DFT results

## polar Pca2₁ HfO2 containing Ba on 3.12% of cation sites together with compensating O-site vacancies on 1.56% of O sites, (001) film at -3% biaxial strain, one quasi-random Hf31BaO63 cell, single domain, axis 1 the long one and 3 along the polarization as counted from fluorite
r2SCAN+rVV10 results
remark: not checked against measurements; functionals disagree widely
d33,f along the film normal: -1.45 pm/V

## polar orthorhombic (Pca21) Hf0.5Zr0.5O2 with Si on 9.38% of the cation sites, stress-free, one quasi-random Zr15Hf14Si3O64 cell, single domain, axis 1 the long one and 3 along the polarization as counted from fluorite
DFT (PBEsol) results
remark: not checked against measurements; functionals disagree widely
d33,f with in-plane substrate clamping, along c: -12.16 pm/V

## polar orthorhombic ZrO2 (space group 29) with a cation-site Ti fraction of 12.5%, (111) film at +2% biaxial strain, one quasi-random Zr28Ti4O64 cell, single domain, axis 1 the long one and 3 along the polarization as counted from fluorite
r2SCAN+rVV10 results
remark: not checked against measurements; the polar phase is strongly distorted
d33,f along the film normal: -2.25 pm/V

## P6_3mc AlN, (0001) film at -3% biaxial strain, single domain
DFT (PBEsol) results
remark: not checked against measurements
d33,f along the film normal: 2.45 pm/V

## orthorhombic Pca2_1 ZrO2:Ge with Ge on 6.25% of cation sites and the dopants put into adjacent cation planes in turn, the planes normal to the polar phase's c axis, stress-free, Zr30Ge2O64 cell, single domain, axis 1 the long one and 3 along the polarization as counted from fluorite
r2SCAN meta-GGA results
remark: not checked against measurements
d33,f with in-plane substrate clamping, along c: -4.36 pm/V

## Al0.67Sc0.33N (wurtzite), Ga content 16.7% of cation sites, (0001) film at -2% biaxial strain, one quasi-random Al24Sc16Ga8N48 cell, single domain
r2SCAN meta-GGA results
remark: the same calculation in r2SCAN+rVV10 missed its lab check
d33,f along the film normal: 5.65 pm/V

## wurtzite ZnO with Ca on 25% of the cation sites, (0001) film at -1% biaxial strain, one quasi-random Zn36Ca12O48 cell, single domain
DFT-LDA results
remark: the same calculation in r2SCAN+rVV10 missed its lab check
d33,f along the film normal: 10.17 pm/V

## GaN (wurtzite), In content 33.3% of cation sites, (0001) film at -3% biaxial strain, one quasi-random Ga32In16N48 cell, single domain
DFT-LDA results
remark: the same calculation in r2SCAN+rVV10 missed its lab check
d33,f along the film normal: 1.59 pm/V

## polar Pca2₁ Hf0.5Zr0.5O2 containing Sr on 3.12% of cation sites together with compensating O-site vacancies on 1.56% of O sites, (001) film at 0% biaxial strain, one quasi-random Zr16Hf15SrO63 cell, single domain, axis 1 the long one and 3 along the polarization as counted from fluorite
DFT (PBEsol) results
remark: not checked against measurements
d33,f along the film normal: -3.87 pm/V

## wurtzite AlN with Y on 33.3% of the cation sites, (0001) film at 0% biaxial strain, one quasi-random Al32Y16N48 cell, single domain
DFT-LDA results
remark: the same calculation in r2SCAN+rVV10 missed its lab check
d33,f along the film normal: 10.62 pm/V

## ZnO (wurtzite), Mg content 50% of cation sites, (0001) film at -3% biaxial strain, one quasi-random Zn24Mg24O48 cell, single domain
DFT (PBEsol) results
remark: the same calculation in r2SCAN+rVV10 missed its lab check
d33,f along the film normal: 4.28 pm/V

## polar Pca2₁ ZrO2 containing La on 6.25% of cation sites together with compensating O-site vacancies on 1.56% of O sites, (001) film at -3% biaxial strain, one quasi-random Zr30La2O63 cell, single domain, axis 1 the long one and 3 along the polarization as counted from fluorite
r2SCAN+rVV10 results
remark: not checked against measurements; functionals disagree widely
d33,f along the film normal: -1.44 pm/V